Computed values

C$_3$OSe$_4$Y$_8$ (R$\bar{3}$m); PBEsol; density of states within about 0.4 eV of the Fermi level 0.247 states/eV per atom
RuTa$_3$ (P4/mmm), iron atom occupying a ruthenium lattice site (Fe$_\text{Ru}$), 1 in 8; v2-sregTM; density of states within about 0.4 eV of the Fermi level 0.545 states/eV per atom; spin polarisation near the Fermi level 6.24 %; net spin moment of the cell 0.751 μB; largest spin moment on one atom 1.359 μB
BCo (Cmcm); HSE06; density of states within about 0.4 eV of the Fermi level 0.185 states/eV per atom
C40 Ge$_2$Ta; HSE06; density of states within about 0.4 eV of the Fermi level 0.263 states/eV per atom; shear modulus (Hill average) 122.6 GPa; Young's modulus (Hill average) 296.3 GPa; elastic constant C11 309.0 GPa; elastic constant C12 80.39 GPa; elastic constant C13 80.13 GPa